DFT results

PBEsol+DMFT run on Co2P2Zr (P-3m1, #164), [11-20] axis strained uniaxially by +1% finished: maximum dynamically screened moment of a d shell in the paramagnetic state = 0.137 μ_B, max. instantaneous d moment = 1.385 μ_B, quasi-particle mass in units of the bare band mass = 1.235
PBEsol run on AuPt (P-6m2, #187) (remark: without LO-TO splitting) finished: maximum zone-center phonon frequency (no LO-TO splitting) = 131 cm⁻¹
PBEsol run on TiSiO4 (titanium orthosilicate) (I-4, #82), +3% isotropic strain within the (001) plane finished: average volume per atom = 20.7 Å3/atom
r2SCAN run on C2Mo3P (R32, #155) finished: calculated density = 8.029 g/cm^3, avg. NN distance r_NN = 2.245 angstrom, unit-cell parameter a = 5.275 angstrom, c-axis length = 8.826 angstrom, average distance from P to its 6 nearest neighbors = 2.331 angstrom, average distance from C to its 6 nearest neighbors = 2.276 angstrom
PET-OMat-S (machine-learned potential) run on BaPt2As (I-42d), at 1.5 GPa finished: average volume per atom = 27.9 Å3/atom
r2SCAN run on Sr2Pb4Sb3As (Cm) finished: E_f = -0.60 eV atom⁻¹
PET-OMAD-S (machine-learned potential) run on CTiV (Pmn2_1, #31) (remark: without LO-TO splitting) finished: maximum zone-center phonon frequency (no LO-TO splitting) = 702 cm⁻¹
AM05 run on GaRh2Ti (P4/mmm, #123) finished: density of states within about 0.2 eV of the Fermi energy = 0.715 states/eV per atom, mean Fermi velocity ⟨v_F⟩ = 3.839 10⁵ m/s
HSE06 run on AlGeNi (F-43m, #216), 4 GPa (remark: without LO-TO splitting) finished: maximum zone-center phonon frequency (no LO-TO splitting) = 307 cm⁻¹
AM05 run on AgScSn (P-6m2, #187) finished: E_f = -0.47 eV atom⁻¹
PBEsol run on NaTe2Tl (P-6m2, #187) finished: average volume per atom = 34.3 Å3/atom
SCAN run on C2PSbTi4 (P-6m2, #187) finished: E_f = -0.98 eV atom⁻¹
LDA run on Cl4CsGeRb (I4mm, #107) finished: computed energy gap = 1.13 eV
HSE06 run on AlGaPd (P-6m2, #187) finished: density of states within about 0.2 eV of the Fermi energy = 0.290 states/eV per atom, mean Fermi velocity ⟨v_F⟩ = 7.743 10⁵ m/s
PBEsol run on Al8NiPt3 (Pm-3m, #221) (remark: doubtful) finished: density of states within about 0.4 eV of the Fermi energy = 0.359 states/eV per atom
PBEsol run on ordered Cs0.5Rb0.5MgP (P4mm, #99) finished: elastic stiffness constant C13 = 13.67 GPa, elastic stiffness constant C33 = 26.37 GPa, elastic stiffness constant C44 = 12.84 GPa, Voigt-Reuss-Hill Poisson ratio ν_VRH = 0.201, isotropic aggregate V_P = 3.795 km s⁻¹, shear sound speed (polycrystalline) = 2.322 km s⁻¹
PBEsol+DMFT run on Ti2N (dititanium nitride) (P-3m1, #164) finished: computed energy gap = 0.00 eV
r2SCAN run on Al4Bi3Ga2P3 (P-4m2, #115), lattice fixed to that of Ga2Al4P3Sb3 finished: avg. NN distance r_NN = 2.464 angstrom, mean bond length between the Bi site and its 4 nearest neighbours = 2.639 angstrom
r2SCAN run on Au2BrK3 (P4/mmm, #123) finished: average volume per atom = 30.9 Å3/atom
PBEsol+DMFT run on AsHfNbP (P-6m2, #187) finished: computed energy gap = 0.00 eV
PBEsol run on NaLiSnO3 (C2) finished: Debye temperature (elastic) = 358.0 K
PBEsol run on AlCo3In2Ir3Sc3 (Imm2, #44) finished: incompressibility = 175 GPa
r2SCAN run on MgRbSb (P4/nmm, #129), 1.5 GPa finished: (V − V_0)/V_0 = -5.527 %
HSE06 run on BaBi2S6 (P-31m, #162) finished: average volume per atom = 29.9 Å3/atom
LDA run on CNTaW (Pmm2, #25) finished: computed energy gap = 0.00 eV
r2SCAN run on ordered Zr0.5Ti1.5C (Pm, #6) finished: density of states within about 0.2 eV of the Fermi energy = 0.603 states/eV per atom, Drude plasma energy ħω_p averaged over directions = 3.245 eV, (ρλ)_avg over directions = 14.81 10⁻¹⁶ Ω m²
HSE06 run on Li2HgSnSeTe3 (Cm) finished: average volume per atom = 31.0 Å3/atom
HSE06 run on AgKO (P4/nmm, #129) finished: E_f = -0.42 eV atom⁻¹
HSEsol run on ordered In0.5Ga0.5S0.5Se0.5 (R3m, #160), -2% isotropic strain within the (0001) plane finished: computed lowest direct band-gap energy E_dir = 1.834 eV
PET-OMAD-S (machine-learned potential) run on Al2SnTe (I-42d, #122) finished: average volume per atom = 29.9 Å3/atom
PBEsol run on Ba5In (P4/mmm, #123) finished: lowest zone-center optical phonon frequency (negative if imaginary) = 24.14 cm⁻¹
r2SCAN run on Al3As3In3N2Sb (Cm, #8) finished: density of states within about 0.4 eV of the Fermi energy = 0.055 states/eV per atom